Calculated properties

## initially bare rutile GeO2(110), after replacing 8.4 O per nm² by S, 1.07 nm² cell
HSE06//r2SCAN+rVV10 results
remark: a rebuilt layer, which a real surface needn't reach; sensitive to the slab's thickness
VBM of the upper half of the slab vs. vacuum: -7.26 eV
lowest unoccupied state in the upper half of the slab, referenced to the vacuum level: -4.84 eV

## initially bare Si(100), with buckled dimers (p(2×2)), after adsorbing 1.7 N per nm², 1.18 nm² cell
HSE06//r2SCAN+rVV10 results
remark: a rebuilt layer, which a real surface needn't reach; r2SCAN+rVV10 missed its lab check on level shifts
VBM of the upper half of the slab vs. vacuum: -5.32 eV
lowest unoccupied state in the upper half of the slab, referenced to the vacuum level: -4.26 eV

## initially bare α-Al2O3(1-102), after replacing 0.8 O per nm² by S, 1.22 nm² cell
r2SCAN+rVV10 results
VBM of the upper half of the slab vs. vacuum: -5.92 eV
lowest unoccupied state in the upper half of the slab, referenced to the vacuum level: -1.94 eV

## (1̄11) surface of monoclinic HfO₂, bare at first, then loaded with 3.1 HCl per nm², 1.31 nm² cell
r2SCAN+rVV10 results
remark: a rebuilt layer, which a real surface needn't reach
VBM of the upper half of the slab vs. vacuum: -7.37 eV
lowest unoccupied state in the upper half of the slab, referenced to the vacuum level: -2.66 eV

## β-Si3N4(10-10) with 4.5 NH2 and 4.5 NH per nm², after adsorbing 1.5 HCl per nm², 1.32 nm² cell
r2SCAN+rVV10 results
VBM of the upper half of the slab vs. vacuum: -5.37 eV
lowest unoccupied state in the upper half of the slab, referenced to the vacuum level: -1.39 eV

## initially bare rutile SnO2(110), after replacing 1.6 O per nm² by S, 1.29 nm² cell
r2SCAN+rVV10 results
remark: sensitive to the slab's thickness
VBM of the upper half of the slab vs. vacuum: -7.14 eV
lowest unoccupied state in the upper half of the slab, referenced to the vacuum level: -6.44 eV

## GaN(0001) carrying 0.75 F per outermost Ga atom, with 3.8 N/nm² each replaced by 3 F, 1.05 nm² cell
HSE06//r2SCAN+rVV10 results
remark: a rebuilt layer, which a real surface needn't reach; the polar slab has an unscreened field
VBM of the upper half of the slab vs. vacuum: -8.99 eV
lowest unoccupied state in the upper half of the slab, referenced to the vacuum level: -4.84 eV

## initially bare m-ZrO₂(1̄11) at an oxygen replacement density of 6.8 nm⁻², with 2 Br taking the place of each O, 1.33 nm² cell
r2SCAN+rVV10 results
remark: a rebuilt layer, which a real surface needn't reach
VBM of the upper half of the slab vs. vacuum: -7.28 eV
lowest unoccupied state in the upper half of the slab, referenced to the vacuum level: -4.67 eV

## 4H-SiC(0001̄) surface with every top-layer C capped by one H, after 1.0 H per nm² are exchanged for I, 0.98 nm² cell
r2SCAN+rVV10 results
remark: on the hexagonally stacked one of this polytype's two terraces; this method missed its lab check on level shifts
VBM of the upper half of the slab vs. vacuum: -4.57 eV
lowest unoccupied state in the upper half of the slab, referenced to the vacuum level: -1.95 eV

## AlN(0001), with OH on three in four of the top Al atoms and H2O on the rest, after replacing 9.0 OH per nm² by Br, 1.00 nm² cell
r2SCAN+rVV10 results
remark: a rebuilt layer, which a real surface needn't reach; the polar slab has an unscreened field; the starting surface has a lower form
VBM of the upper half of the slab vs. vacuum: -7.28 eV
lowest unoccupied state in the upper half of the slab, referenced to the vacuum level: -3.54 eV

## a rearranged form of hydroxylated tetragonal SrTiO3(001), SrO-ended, with OH that bridge two Sr and lattice OH, after replacing 6.6 OH per nm² by F, 1.21 nm² cell
HSE06//r2SCAN+rVV10 results
VBM of the upper half of the slab vs. vacuum: -7.13 eV
lowest unoccupied state in the upper half of the slab, referenced to the vacuum level: -3.37 eV

## Cl-exchanged Ge(100)-(2×1):H (one H per dimer atom) with 3.1 H per nm² converted to Cl, 1.28 nm² cell
HSE06//r2SCAN+rVV10 results
remark: r2SCAN+rVV10 missed its lab check on level shifts
VBM of the upper half of the slab vs. vacuum: -6.16 eV
lowest unoccupied state in the upper half of the slab, referenced to the vacuum level: -4.38 eV